First-principles data

Q: What does r2SCAN give for Sr3As14 [P21/c]?
A: The D_calc is 4.73 g/cm^3, the energy above the convex hull of competing phases is 15 meV atom⁻¹ and the cohesive energy is 3.18 eV per atom.

Task: estimate the r2SCAN result for BaSr2O3 [Immm].
Answer: D_calc 5.38 g/cm^3, energy above the convex hull of competing phases 25 meV atom⁻¹ and cohesive energy 5.24 eV per atom

Q: What does r2SCAN+DMFT at 600 K give for perovskite CaRhO3 [Pnma]?
A: The smaller of the magnetic-ion shares of the valence and conduction band edge states in DMFT, taken as 0 when no gap exists or a wide band sets it is 0.00 %.

Task: estimate the r2SCAN result for corundum-type V2O3.
Answer: bulk modulus B 199 GPa
When V2O3 (R-3c) is measured, the bulk modulus is 168.3 GPa (α-Al2O3 type (trigonal), single crystal, 273 K, adiabatic, Hill average, ultrasonic pulse).